| crystal | system | method | remark | result |
|---|---|---|---|---|
| Zr- and O-deficient SrZrO3 perovskite (1 V_Zr and 2 V_O in 8 formula units) | lowest arrangement found, stress-free, space group P1, pseudocubic axes a ≤ b ≤ c | DFT-LDA | not checked against measurements; the perovskite cell is partly reconstructed; an anion lies between two sites, so this means little; includes local shifts around the defects | average polar shift of Zr in the a direction 0.051 Å; average polar displacement of Zr along b 0.304 Å; site-averaged Zr polar displacement δ_c 0.077 Å; point-charge polarization with formal ionic charges 53.7 μC/cm2 |
| perovskite BaZrO3 with 1 Y for Zr and 1 F for O in 8 formula units | lowest arrangement found, stress-free, space group Cm, pseudocubic axes a ≤ b ≤ c | DFT-LDA | not checked against measurements; includes local shifts around the defects | average polar shift of Zr in the a direction 0.013 Å; average polar displacement of Zr along b 0.000 Å; site-averaged Zr polar displacement δ_c 0.000 Å |
| SrZrO3 (perovskite, 8 f.u. cell, 1 Na in place of Sr, 1 F in place of O) | lowest arrangement found, stress-free, space group Pm, pseudocubic axes a ≤ b ≤ c | GGA-PBEsol | not checked against measurements; includes local shifts around the defects | average polar shift of Zr in the a direction 0.027 Å; average polar displacement of Zr along b 0.010 Å; site-averaged Zr polar displacement δ_c 0.000 Å |
| SrZrO3 (perovskite, 8 f.u. cell, 1 Al in place of Zr, 1 F in place of O) | lowest arrangement found, stress-free, space group P1, pseudocubic axes a ≤ b ≤ c | DFT-LDA | not checked against measurements; includes local shifts around the defects | average polar shift of Zr in the a direction 0.001 Å; average polar displacement of Zr along b 0.008 Å; site-averaged Zr polar displacement δ_c 0.032 Å |